{"formula": "monoclinic NbS2Br2", "sg": "#12", "case": "two-dimensional structure, 1-layer", "xc": "HSE06+D3", "E_vac − E_VBM [eV]": 6.30}
{"formula": "In2GaTeSe2", "case": "two-dimensional structure", "xc": "HSEsol", "remark": "doubtful", "E_vac − E_VBM [eV]": 5.99}
{"formula": "LiTlSe2", "sg": "I-42d", "case": "(110) surface, 6.3 Å film", "xc": "DFT (PBEsol)", "E_vac − E_VBM [eV]": 5.68}
{"formula": "Mg2Sc2MnS6", "case": "(110)-oriented film, ~10 Å thick, indexed on the ordered crystal's axes, outermost S replaced by Se", "xc": "DFT (r2SCAN)", "E_vac − E_VBM [eV]": 5.45}
{"formula": "Na2TlPS4", "sg": "I-42m", "case": "(100) surface, 7.0 Å film", "xc": "SOGGA", "E_vac − E_VBM [eV]": 5.64}
{"formula": "cubic RhAsTe(001)", "sg": "#198", "case": "6.2 Å thick film", "xc": "vdW-DF-cx", "E_vac − E_VBM [eV]": 4.80}
{"formula": "monoclinic Ba2Nb2O7(110)", "sg": "#12", "case": "6.2 Å thick film", "xc": "DFT (PBEsol)", "E_vac − E_VBM [eV]": 6.10}
{"formula": "monoclinic KLiMgO2(110)", "sg": "#12", "case": "9.5 Å thick film", "xc": "HISS", "E_vac − E_VBM [eV]": 4.94}
{"formula": "tetragonal Cs2Rb2OAt2(100)", "sg": "#139", "case": "8.5 Å thick film", "xc": "hybrid DFT (HSE06)", "E_vac − E_VBM [eV]": 3.40}
{"formula": "Pt3S2Te2Se2", "case": "two-dimensional structure", "xc": "DFT (LDA)", "E_vac − E_VBM [eV]": 5.34}
{"formula": "Sn2PtS5Se", "case": "neutral Sn-site vacancy (V_Sn) (next to 6 S) in a sheet, supercell of 27 atoms", "xc": "DFT (PBEsol)", "remark": "doubtful", "E_vac − E_VBM [eV]": 5.35}
{"formula": "Cd4SnSe5", "sg": "I4/mmm", "case": "(100) surface, 4.0 Å film", "xc": "hybrid DFT (HSE06)", "E_vac − E_VBM [eV]": 5.75}
{"formula": "Rb2MnHgCl6", "sg": "Fm-3m", "case": "(100) surface, 14.4 Å film", "xc": "DFT (LDA)", "remark": "not the ground state", "E_vac − E_VBM [eV]": 5.52}
{"formula": "Hg2ZnTe3", "sg": "Cc", "case": "(010) surface, 13.5 Å film", "xc": "hybrid DFT (HSE06)", "E_vac − E_VBM [eV]": 5.38}
{"formula": "rhombohedral BeHgZn2S4(11-20)", "sg": "#160", "case": "9.4 Å thick film", "xc": "vdW-DF2", "E_vac − E_VBM [eV]": 6.14}
{"formula": "orthorhombic NaAuO2(100)", "sg": "#63", "case": "5.4 Å thick film", "xc": "DFT (r2SCAN)", "E_vac − E_VBM [eV]": 4.62}
{"formula": "Sr2Sb2Te", "sg": "I4/mmm", "case": "(100) surface, 4.3 Å film", "xc": "DFT (r2SCAN)", "E_vac − E_VBM [eV]": 3.85}
{"formula": "tetragonal Hg2Zn3S4Se(100)", "sg": "#119", "case": "7.9 Å thick film", "xc": "DFT (LDA)", "E_vac − E_VBM [eV]": 5.89}
{"formula": "tetragonal Cs2MnF2Cl4(100)", "sg": "#139", "case": "10.3 Å thick film", "xc": "hybrid DFT (HSE06)", "E_vac − E_VBM [eV]": 7.47}
{"formula": "triclinic MgBi2F12", "sg": "#2", "case": "two-dimensional structure, 1-layer", "xc": "DFT (LDA)", "E_vac − E_VBM [eV]": 10.41}
{"formula": "BeCdSe2", "sg": "Pmc21", "case": "(010) surface, 13.9 Å film", "xc": "hybrid DFT (HSE06)", "E_vac − E_VBM [eV]": 5.94}
{"formula": "hexagonal RbLuO2(11-20)", "sg": "#194", "case": "6.8 Å thick film", "xc": "BEEF-vdW", "E_vac − E_VBM [eV]": 3.23}
{"formula": "monoclinic Ga2S2Te(010)", "sg": "#9", "case": "6.9 Å thick film", "xc": "DFT (LDA)", "E_vac − E_VBM [eV]": 5.54}
{"formula": "trigonal Cd6Se5Te(10-10)", "sg": "#157", "case": "6.5 Å thick film", "xc": "N12", "E_vac − E_VBM [eV]": 5.47}
{"formula": "ullmannite-type IrBiTe(001)", "case": "9.8 Å thick film", "xc": "HSE12", "E_vac − E_VBM [eV]": 4.97}
{"formula": "In5N2PAs2", "sg": "R3m", "case": "(11-20) surface, 3.9 Å film", "xc": "hybrid DFT (HSE06)", "E_vac − E_VBM [eV]": 5.82}
{"formula": "thortveitite-type Mn2As2O7(110)", "case": "10.4 Å thick film", "xc": "DFT (r2SCAN)", "remark": "not the ground state", "E_vac − E_VBM [eV]": 5.73}
{"formula": "monoclinic ScClI2", "sg": "#12", "case": "two-dimensional structure, 1-layer", "xc": "HSE06+D3", "E_vac − E_VBM [eV]": 7.08}
{"formula": "trigonal CdZn2S2Te(11-20)", "sg": "#156", "case": "10.2 Å thick film", "xc": "DFT (PBEsol)", "E_vac − E_VBM [eV]": 5.37}
{"formula": "monoclinic KICl2(001)", "sg": "#15", "case": "17.3 Å thick film", "xc": "DFT (PBEsol)", "E_vac − E_VBM [eV]": 6.35}
{"formula": "zinc-blende BP", "sg": "F-43m", "case": "(110) surface, 19.2 Å film", "xc": "DFT (PBEsol)", "E_vac − E_VBM [eV]": 5.47}
{"formula": "NbOBr2", "case": "Sb substitutional on Nb (Sb_Nb) in a sheet, site fraction 1/8", "xc": "hybrid DFT (HSE06)", "E_vac − E_VBM [eV]": 6.09}